formula	space group	system	experimental value	functional	remark	result
Mg3Au2Sn	P-3m1	neutral Mg vacancy, Mg-rich	-	r2SCAN	-	formation energy E_f 0.8 eV
La4Zn2O	Fd-3m	-	-	r2SCAN+rVV10	-	shear modulus 24 GPa; elastic modulus 63 GPa
La4Ru2I	R-3m	-	-	r2SCAN+rVV10	-	shear modulus 15 GPa; elastic modulus 40 GPa
SrZn2Sb2	P-3m1	-	-	r2SCAN+rVV10	-	E_f -0.6 eV atom⁻¹
LaCoGe (0 0 1) surface	P4/nmm	-	-	r2SCAN	-	surface formation energy 0.4 J/m2
Ni21B6Sb2	Fm-3m	(100) surface	-	RPBE	-	RPBE-calculated hydrogen adsorption energy ΔE_H* -0.49 eV; CH3 adsorption energy (RPBE) 0.64 eV; relative adsorption energy Ead(H) − Ead(CH3) at the RPBE level -1.13 eV
bixbyite diindium trioxide	Ia-3	-	density 7.18 g/cm³ (bcc), cohesive energy 4.4626 eV per atom (cubic, 0 K)	r2SCAN	-	density 7.04 g/cc; formation energy with respect to competing phases -519 meV atom⁻¹; cohesive energy per atom 4.51 eV atom⁻¹
MnPt2Se6	C2/m	-	-	r2SCAN+rVV10	the magnetic order is undecided	site magnetic moment (max.) 3.39 Bohr magnetons; saturation magnetisation μ_0M_s 0.19 T; Fermi-level spin polarization magnitude 67 %; energetic preference for ferromagnetism over the lowest-lying alternative ordering 3 meV per magnetic atom
Tb3GaO6	Cmc21	-	-	r2SCAN	-	shear modulus 68 GPa; elastic modulus 178 GPa
DyHfF7	P21	-	-	r2SCAN	-	shear modulus 34 GPa; elastic modulus 85 GPa
ordered ZnTe0.8Se0.2	P3m1	bromine interstitial (Br_i)	-	r2SCAN+rVV10	may include the filling of a band, with the framework broken	binding energy of a single interstitial Br atom -1.63 eV
Sr3Mg4Si4	Immm	-	-	r2SCAN	-	density 3.00 g/cc; formation energy with respect to competing phases 17 meV atom⁻¹; cohesive energy per atom 3.23 eV atom⁻¹; DOS(EF) 0.08 per eV per atom
Ag2Au3	P4/m	-	-	r2SCAN+rVV10	-	mean atomic volume 17 Å³/atom
BiSbS3 (1 0 0) surface	Pnma	-	-	r2SCAN+rVV10	-	semilocal electron affinity χ = E_vac − EC 4.32 eV; ionization potential (semilocal DFT) 5.57 eV
Sc2(SeO3)3	P63/m	-	-	r2SCAN	-	shear modulus 13 GPa; elastic modulus 31 GPa
ordered ZnTe0.2Se0.8	I-4m2	neutral selenium monovacancy (V_Se), Se-rich	-	r2SCAN	-	formation energy E_f 3.8 eV
LaNi2PtB	Imma	-	-	r2SCAN	-	E_f -0.7 eV atom⁻¹
CaIr2B2 (0 1 1) surface	Fddd	-	-	r2SCAN	-	surface formation energy 1.9 J/m2
Zr3PbC	Pm-3m	-	-	r2SCAN+rVV10	-	E_f -0.5 eV atom⁻¹
Gd6NiTe2	P-62m	-	-	r2SCAN	-	site magnetic moment (max.) 7.48 Bohr magnetons; saturation magnetisation μ_0M_s 2.25 T; Fermi-level spin polarization magnitude 12 %; energetic preference for ferromagnetism over the lowest-lying alternative ordering 31 meV per magnetic atom
LaIn4 (1 5 1) surface	Cmmm	-	-	r2SCAN	-	work function 3.7 eV
ilmenite-type ZnTiO3	R-3	(10-14) surface	-	r2SCAN+U	-	surface formation energy 0.9 J/m2
Sr2Sc2(B2O5)(BO3)2	P-1	-	-	r2SCAN+rVV10	-	calculated electronic band gap 5.0 eV
ScNb4C4	C2/m	neutral carbon monovacancy (V_C)	-	r2SCAN	-	change in total cell magnetization due to one vacancy 0.00 Bohr magnetons